First-principles data

Task: estimate the ωB97M-V//r²SCAN+rVV10 result for hexafluorobutadiene adsorbed on amorphous Si3N4 with 4.3 NH2 and 4.3 NH per nm² (coverage 0.86 per nm², intact) (remark: not checked against measurements; one small patch, and a learned potential made the glass; the surface is metastable, as it has a lower form; at best metastable, as a reacted form is lower in r2SCAN+rVV10).
Answer: adsorption energy (negative if bound) -0.59 eV

Task: estimate the RPBE on r²SCAN+rVV10 geometries result for the short-circuited W(110)/Pca2_1-Hf0.5Zr0.5O2(001)/W(110) heterostructure (8 cation planes thick, ordered alloy, bcc W strained to fit the film, abrupt single-domain model, polarization counted from cubic fluorite, with 1/2 O added for each outermost cation at its top interface, polarized toward the top interface) (remark: not checked against measurements; includes any change in the interface's reconstruction).
Answer: energy change from the stoichiometric interface (relative to O2 at 0 K, uncorrected) -3.39 eV per O added

Task: estimate the HSE06-D3(BJ)//r²SCAN+rVV10 result for the etch step F2(g) → F (on a further Si and a further Si) + F (on its neighbour Si), with the surface's Si-Si parted (the first reaction of F2 near the Ge-Si back bond of (*Si)2(*SiH)GeH; Ge in place of the reacting Si atom) on dimer-reconstructed Si(100)-(2×1) surface with each dimer atom capped by one H (1.18 nm² cell) (remark: not checked against measurements).
Answer: reaction energy (from the separated reactants to the product) -5.35 eV

Task: estimate the r²SCAN+rVV10//rev-vdW-DF2 result for HI* dissociation to H* and I* on the Mo(321) surface (remark: not checked against measurements).
Answer: reaction energy (each species adsorbed separately) -2.75 eV

Task: estimate the r²SCAN result for interstitial H in Ni3Si in Pm-3m (most stable site, H next to 6 Ni).
Answer: Bader charge of H -0.21 e and Bader volume of H 2.4 Å³

Task: estimate the ωB97M-V//r²SCAN+rVV10 result for the reaction O-H* + Hf(NMe2)4 → O-Hf(NMe2)3* + HNMe2 (Hf(NMe2)4 = tetrakis(dimethylamido)hafnium) at a full inhibitor layer of aniline (bound by aniline + OH* → C6H6N* + H2O; 2.3 per nm²), less one molecule per cell, on hydroxylated monoclinic ZrO2(-111) with 4.5 bridging OH nm⁻² (1.33 nm² cell) (remark: not checked against measurements; other bonds change too).
Answer: transition-state energy (relative to the separated reactants) -2.30 eV, shift of the transition-state energy by the inhibitor (inhibited less uninhibited surface, each at its best site) 0.33 eV, reaction energy (from the separated reactants to the adsorbed products) -2.44 eV and reaction energy (from the separated reactants to the separated products) -2.57 eV

Q: What does r²SCAN give for a hydrogen interstitial defect neighboring a zirconium vacancy in ordered Hf0.5Zr0.5O2 in Pc (polar orthorhombic phase, Hf and Zr in alternate (001) planes, charge -1, C1 symmetry, local vibrational mode: the highest of 3, mainly a stretch of O-H)?
A: The harmonic wavenumber is 3529 cm-1, the harmonic wavenumber (D in place of the defect's H) is 2569 cm-1 and the harmonic wavenumber (¹⁸O in place of ¹⁶O at an O 0.98 Å from the defect's H) is 3518 cm-1.

Task: estimate the scalar-relativistic PBE0 result for a single gas-phase pair of neutral Cd and Cs atoms (lowest electronic state found, spin-unrestricted) (remark: unlike r2SCAN's).
Answer: net number of unpaired spins (0.5 Å apart) 1

Task: estimate the r²SCAN + T-matrix and Boltzmann transport result for a tin substitutional on gallium in corundum-type Ga2O3 (charge +1, no free-carrier scattering, 1e20 defects/cm³, averaged over directions) (remark: this method missed its lab check on dopants that give free carriers; the defect's scattering is probably a little low).
Answer: lattice thermal conductivity at 200 K 26.4 W/(m K), lattice thermal conductivity at 400 K 11.4 W/(m K) and lattice thermal conductivity at 600 K 7.40 W/(m K)

Q: What does r²SCAN+rVV10 give for an I atom (bonded to Hf; one of 4 alike) of intact adsorbed HfI4 on amorphous SiO2 with 4.1 Si-CH3 groups/nm² (coverage 0.69 per nm²) (remark: one small patch, and a learned potential made the glass; at best metastable, as a reacted form is lower)?
A: The bond length I-Hf is 2.78 Å and the height above the adsorbate-free surface's top heavy atom is 0.4 Å.

Task: estimate the r²SCAN result for an In atom (bonded to 5 O; 2.82 Å from the defect) at an O vacancy (charge +2; the missing O was bonded to 2 In, 1 Ga and 1 Zn; nearest metals In at 2.0 Å, Zn at 2.1 Å, Ga at 2.3 Å, In at 2.8 Å and In at 2.8 Å) in melt-quenched amorphous InGaZnO4 (quench rate 3 K/ps) (remark: not checked against measurements; a learned potential made the glass; includes a lasting rearrangement of the glass; without the cell's charged background, about 0.2 eV higher per unit of positive charge; with the core hole its sign may differ).
Answer: initial-state In 1s binding-energy shift (relative to its element's mean in the defect-free film) 0.04 eV and initial-state In 1s binding-energy shift (relative to the same atom without the defect) 0.07 eV

Task: estimate the r²SCAN+rVV10//rev-vdW-DF2 result for SiI4/TiSi(210) (Si termination, lattice parameters b < c < a) (remark: the same calculation in rev-vdW-DF2 missed its lab check on binding energies; an adsorbate has partly split; some starts fell apart, so it may be short-lived).
Answer: harmonic free energy of adsorption at 10 Pa (200 °C) -1.38 eV, harmonic free energy of adsorption at 10 Pa (300 °C) -1.13 eV and harmonic free energy of adsorption at 10 Pa (400 °C) -0.88 eV

Task: estimate the ωB97M-V//ωB97X-D3(BJ) result for gaseous PCl(NEtMe) (name: chloro(ethylmethylamido)phosphorus) (remark: not checked against measurements).
Answer: adiabatic electron affinity 1.27 eV

Task: estimate the r²SCAN+rVV10 result for the reaction O-H* + MoCl5 → O-MoCl4* + HCl at a full inhibitor layer of bis(dimethylamino)dimethylsilane (bound by SiMe2(NMe2)2 + H* → SiC4H12N* + C2H7N; 2.0 per nm²) on amorphous TiO2 with 4.1 OH/nm² (1.46 nm² cell) (remark: one patch of a glass that a learned potential made).
Answer: reacting H-Cl distance at the transition state 1.46 Å, reacting Mo-O distance at the transition state 1.89 Å, reacting O-H distance at the transition state 1.30 Å and reacting Mo-Cl distance at the transition state 2.88 Å

Q: What does r²SCAN+rVV10 give for polar orthorhombic ZrO2 containing Ge on 6.25% of cation sites and uncompensated V_O on 1.56% of O sites (stress-free, one quasi-random Zr30Ge2O63 cell, uniform polarization reversal with the polar and spacer layers swapping roles)?
A: The volume per cation site (at the transition state) is 33.99 Å³ and the computed band gap (at the transition state) is 2.94 eV.

Q: What does HSE06 on r²SCAN geometries give for the I1 stacking fault on (0001) in CdS in P63mc (repeated every 51 Å)?
A: The computed band gap narrowing is 0.009 eV, the valence band edge relative to the perfect crystal's is 0.002 eV, the conduction band edge relative to the perfect crystal's is -0.007 eV and the computed band gap without the fault is 2.194 eV.

Q: What does RPBE give for off-center substitutional Cl at the Al site in Al₅Mo in R-3c, no. 167 (Al 18e site) (remark: not checked against measurements)?
A: The formation energy relative to that of Cl's most stable site (extreme Al-rich limit, where a native defect costs no energy) is 1.01 eV, the formation energy relative to that of Cl's most stable site (extreme Mo-rich limit, where a native defect costs no energy) is 0.00 eV and the formation energy relative to that of Cl's most stable site (chemical potentials midway between their two extremes) is 0.00 eV.

Task: estimate the r²SCAN-D4//ωB97X-D3(BJ) result for the gas-phase dissociative ionization e⁻ + HfF4(thf) → HfF4⁺ + THF + 2 e⁻ (thf: tetrahydrofuran) (remark: not checked against measurements).
Answer: thermochemical threshold energy at 0 K 14.75 eV

Q: What does HSE give for a carbon substitutional on nitrogen in Al7BN8 in Cm (an ordered alloy, on the 2a site with 1 B + 3 Al neighbours at a mean 1.83 Å) (remark: a charge may not be stable; not checked against measurements)?
A: The emission width at 300 K (electron capture at charge 0) is 0.73 eV.

Q: What does rev-vdW-DF2 give for an ordered monolayer of the thiol C18H38S (R-SH → RS* + H*, R = octadecyl, H* on a surface anion) on bare GaN(10-10) (remark: this kind of calculation missed its lab check)?
A: The packing density with the lowest energy per molecule (out of 2.43, 3.04 and 4.06) is 4.06 molecules/nm².

Task: estimate the PW6B95-D3(BJ)//ωB97X-D3(BJ) result for the gas-phase ligand exchange Ru(C2H5)Cp(CO)2 + Si2H6 → RuHCp(CO)2 + CH3CH2SiH2SiH3 (remark: not checked against measurements).
Answer: reaction enthalpy at 298 K -59.5 kJ/mol

Q: What does r²SCAN on r²SCAN+rVV10 geometries give for a Si atom (bonded to 3 H and Si, and to N of the surface) of intact adsorbed Si2H6 on bare TiN(100) surface (coverage 0.86 per nm²)?
A: The Bader charge of Si (ground state) is 2.15 e, the Bader charge of Si (with the core hole, counting its charge) is 1.02 e and the adsorbate's gain of Bader electrons with the core hole (which overstates the charge transfer) is 0.83.

Q: What does ωB97M-V/SMD//B3LYP-D4 give for the first transition state in the aqueous oxidation of the Si-H bond of Si(GeH3)3-H (a cluster model of SiGe) by H2O2 (3 further explicit waters, etchant at 1 mol/L, multistep oxidation; at this point: Si-O forms and 2 H transfers)?
A: The Si-H Wiberg bond order (bond to the leaving group) is 0.90, the intrinsic atomic orbital charge on the central Si is 0.40 e, the intrinsic atomic orbital charge on the leaving H is -0.15 e and the Si-O Wiberg bond order (forming bond) is 0.32.

Task: estimate the ωB97X-D3(BJ) result for the abstraction reaction GeH4 + H → GeH3 + H2 in the gas phase.
Answer: H-H distance (new bond in the second product) 0.76 Å and H-H Mayer bond order (new bond in the second product) 1.00